Computed values

(11-20)-oriented LiYbPb surface (P-6m2, No. 187), 7.3 Å thick film by SOGGA (remark: doubtful: it includes the strain energy of another functional's geometry) -> surface energy per unit area 0.9 J/m2
BaSc2S3 (P-3m1), (11-20) surface, 5.7 Å film by optB88-vdW -> surface energy per unit area 0.9 J/m2
(11-20)-oriented CsRhSe2 surface (R3m, No. 160), 3.9 Å thick film by SCAN (remark: doubtful: it includes the strain energy of another functional's geometry) -> surface energy per unit area 0.4 J/m2
(10-11)-oriented WPd4 surface (R-3m, No. 166), 7.1 Å thick film by HSE12s (remark: doubtful: it includes the strain energy of another functional's geometry) -> surface energy per unit area 1.8 J/m2
(100)-oriented CaPdAgSi2 surface (I-4m2, No. 119), 4.2 Å thick film by HSE06 (remark: doubtful: it includes the strain energy of another functional's geometry) -> surface energy per unit area 1.0 J/m2
SrCuMnGe2 (I-4m2), (100) surface, 6.3 Å film by HSE06 (remark: doubtful: it includes the strain energy of another functional's geometry) -> surface energy per unit area 1.2 J/m2
(110)-oriented WNi3Zn2 surface (P4/mmm, No. 123), 3.8 Å thick film by r2SCAN -> surface energy per unit area 2.2 J/m2
(001)-oriented TaW3Si8 surface (C2/m, No. 12), 7.9 Å thick film by PET-OMat-S (machine-learned potential) -> surface energy per unit area 2.2 J/m2
(010)-oriented Cr2O3 surface (Immm, No. 71), 5.8 Å thick film by PBEsol+SOC (remark: not the ground state; doubtful: it includes the strain energy of another functional's geometry) -> surface energy per unit area 1.2 J/m2
(100)-oriented Pb5Se2Te3 surface (Immm, No. 71), 8.9 Å thick film by HSE06 (remark: doubtful: the cells may differ in a second way, such as a distortion that only some of them made, so their differences needn't come from the stated change) -> surface energy per unit area 0.2 J/m2
(001)-oriented Y3Fe4Ga4 surface (I-43m, No. 217), 3.6 Å thick film by PBEsol -> surface energy per unit area 1.7 J/m2
Ti2WCo3Ge3 (Amm2), (010) surface, 10.5 Å film by HSEsol (remark: doubtful: it includes the strain energy of another functional's geometry) -> surface energy per unit area 2.1 J/m2
(010)-oriented TlNi3O6 surface (C2/m, No. 12), 16.9 Å thick film by r2SCAN -> surface energy per unit area 0.9 J/m2
(11-20)-oriented Ti4BiN2S surface (P-6m2, No. 187), 8.0 Å thick film by BEEF-vdW (remark: doubtful: it includes the strain energy of another functional's geometry) -> surface energy per unit area 1.3 J/m2
(001)-oriented Hägg carbide χ-Fe5C2 surface, 12.2 Å thick film by MACE-MPA-0 (machine-learned potential) -> surface energy per unit area 2.7 J/m2
SrMgPd2 (R-3m), (11-20) surface, 9.0 Å film by PET-MAD-S 1.6 (machine-learned potential) -> surface energy per unit area 1.0 J/m2